Computed values

A surface Ni atom (bonded to 6 Al and 4 Ni, and to O of the adsorbate; 0.2 Å below the adsorbate-free surface's top heavy atom; one of 2 alike) beside reacted H2O2 (split into 2 × OH (on Al and Ni)) on clean NiAl(110) surface (surface coverage 1.08 nm⁻²) was studied in r2SCAN ΔSCF on r2SCAN+rVV10 geometries (remark: its lab check passed, but had no case like this; other products may be lower), where its Ni 2p3/2 core-electron binding energy (CEBE) from EF on a scale anchored to one measured line equals 852.34 eV, its Ni 2p3/2 chemical shift referenced to the substrate's own Ni 2p3/2 line equals -0.54 eV, its Ni 2p3/2 CLS in the initial-state approximation, relative to the substrate peak equals -0.31 eV and its Ni 2p3/2 final-state shift vs. the substrate line equals -0.23 eV.
A surface Ni atom (bonded to 4 Si; level with the surface's top heavy atom; one of 4 alike) of clean NiSi(010) surface (indexed in Pnma with b as the shortest axis) was studied in r2SCAN ΔSCF on r2SCAN+rVV10 geometries (remark: its lab check passed, but had no case like this; the thin slab distorts; the surface is metastable, as it has a lower form; its calibration, in a metal, may not carry over), where its Ni 2p3/2 core-electron binding energy (CEBE) from EF on a scale anchored to one measured line equals 852.90 eV.